DFT results

Calculations on MgTlAsCl6 (P312) (lattice fixed to that of MgTlSbCl6) with PBEsol (remark: without LO-TO splitting) yield a top zone-centre optical mode of 281 1/cm.

Calculations on MgPt2In (I4/mmm) with HSE06 (remark: without LO-TO splitting) yield a top zone-centre optical mode of 287 1/cm.

With HSE06, we obtain for YRhC2 (Amm2) (-1% uniaxial strain along [010]) (remark: without LO-TO splitting) a top zone-centre optical mode of 1497 1/cm.

With HSE06+D3(BJ), we obtain for YZnNS (R-3m) (remark: without LO-TO splitting) a top zone-centre optical mode of 497 1/cm.

With r²SCAN, we obtain for MoRuGe (P-6m2) (remark: without LO-TO splitting) a top zone-centre optical mode of 288 1/cm.

With r²SCAN, we obtain for RbYRuH6 (F-43m) (remark: without LO-TO splitting) a top zone-centre optical mode of 1790 1/cm.

Calculations on SrMn2Sb2 (P-3m1) (-2% biaxial strain in the (0001) plane) with r²SCAN (remark: not the ground state; doubtful: it relaxed to a cell whose proportions differ from the given one's by over 8%; without LO-TO splitting) yield a top zone-centre optical mode of 184 1/cm.

With rVV10, we obtain for RuTeF (P3m1) (remark: without LO-TO splitting) a top zone-centre optical mode of 283 1/cm.

With PET-OMat-S (machine-learned potential), we obtain for ScAgCuIn (F-43m) (+2% biaxial strain in the (001) plane, other dimensions held) (remark: without LO-TO splitting) a top zone-centre optical mode of 187 1/cm.

With r²SCAN, we obtain for LiMgLaPd2 (I-4m2) (+1.6% uniaxial strain along [100]) (remark: without LO-TO splitting) a top zone-centre optical mode of 375 1/cm.

Calculations on Cd5OSe4 (I-4m2) with LDA (remark: without LO-TO splitting) yield a top zone-centre optical mode of 385 1/cm.

Calculations on Sr4Au4As3P (Imm2) (-1.5% biaxial strain parallel to (001)) with PBEsol (remark: without LO-TO splitting) yield a top zone-centre optical mode of 307 1/cm.

Calculations on Hf2ZnN (R-3m) (+1.2% biaxial strain in the (0001) plane) with PET-OMat-S (machine-learned potential) (remark: without LO-TO splitting) yield a top zone-centre optical mode of 508 1/cm.

Calculations on MgAg2SnTe4 (I-4) (-1.2% uniaxial deformation along [100]) with PBEsol (remark: without LO-TO splitting) yield a top zone-centre optical mode of 247 1/cm.

With r²SCAN, we obtain for NbNi2Si2 (I4/mmm) (remark: without LO-TO splitting) a top zone-centre optical mode of 549 1/cm.

Calculations on InGaSe2I2 (Cm) (+1.5% biaxial (010) strain at constant perpendicular cell length) with rVV10 (remark: without LO-TO splitting) yield a top zone-centre optical mode of 238 1/cm.